Calculated properties

formula & space group & system & method & remark & result \\
\hline
barium cadmium pyrophosphate & P-1 & hole-type charge carriers & r2SCAN+SOC & The holes are so heavy that they may hop rather than move in bands, which the calculation assumes & max. power factor/τ (T = 300 K) 7.0 ×10¹⁰ W/(m K² s); max. power factor/τ (T = 600 K) 8.4 ×10¹⁰ W/(m K² s); max. power factor/τ (T = 900 K) 8.9 ×10¹⁰ W/(m K² s) \\
BiGeTe3 & C2/m & negative charge carriers (e⁻) & HSE06+SOC & - & highest power factor normalised by the relaxation time at 600 K with a Seebeck coefficient of magnitude no less than 100 microvolts per K 32 ×10¹⁰ W/(m K² s) \\